DFT results

| Compound | Case | Functional | Remark | Result |
|---|---|---|---|---|
| amorphous HfO2 with 6.7×10¹⁴ OH/cm² | reaction [C4H10O3Si]H* + HfCl4 → [C4H10O3Si]HfCl3* + HCl at a full inhibitor layer of butyltrihydroxysilane (bound by Si(nBu)(OH)3 + OH* → SiC4H11O3* + H2O; 4.2 per nm²), less one molecule per cell,, cell footprint 1.19 nm² | rev-vdW-DF2//r²SCAN+rVV10 | not checked against measurements; one patch of a glass that a learned potential made; the reference layer relaxed to a lower form | reaction energy (from the separated reactants to the separated products) -0.10 eV |
| amorphous SiO2 with 4.1×10¹⁴ OH/cm² | reaction O-H* + NiCp2 → O-Ni(C5H5)* + CpH (NiCp2 = bis(cyclopentadienyl)nickel) at a full inhibitor layer of (dimethylamino)trimethylsilane (bound by SiMe3(NMe2) + H* → SiC3H9* + C2H7N; 2.8 per nm²), surface cell area 1.45 nm², p = 10 Pa | transition-state theory on optB88-vdW//r²SCAN+rVV10 | not checked against measurements; one patch of a glass that a learned potential made; the slab has a lower form; with estimated vibrations | log10 of the net rate per site in s⁻¹, ignoring competing reactions (150 °C) -23.5; log10 of the net rate per site in s⁻¹, ignoring competing reactions (250 °C) -19.0; log10 of the net rate per site in s⁻¹, ignoring competing reactions (350 °C) -15.9 |
| bare TiN(100) | reaction Ru(tmm)(CO)3 → Ru(tmm)(CO)2* + CO* (Ru(tmm)(CO)3 = tricarbonyl(trimethylenemethane)ruthenium) at a full inhibitor layer of phenol (bound by phenol → C6H5O* + ½ H2; 5.6 per nm²), less one molecule per cell,, 1.78 nm² cell | rev-vdW-DF2//r²SCAN+rVV10 | not checked against measurements; from a constrained structure, not a true saddle | transition-state energy (relative to the separated reactants) 4.00 eV; activation barrier (from the adsorbed state) 4.72 eV; shift of the transition-state energy by the inhibitor (inhibited less uninhibited surface, each at its best site) 4.30 eV |